With PBE0, we obtain for trigonal FePO4 (remark: not the ground state) a magnetic moment of 0.83 Bohr magnetons per atom. With SCAN, we obtain for Cs2MnTe2 [Ibam] a magnetic moment of 1.00 Bohr magnetons per atom.